formula	space group	functional	B_R (300 K, r2SCAN) [GPa]
TiIrSbO6	P42nm, No. 102	r²SCAN, Reuss's bound at 300 K	227.3